Calculated properties

HSE gives the (100) surface of Ru2CuAl3 (Pmma) (10.4 Å film) a density of states N(E) averaged over approximately E_F ± 0.2 eV of 0.371 states/eV per atom.